Q: What does r2SCAN give for monoclinic Ca4PAsBr2 [#10] (remark: doubtful)?
A: The mean electron mass is 0.47 m_e.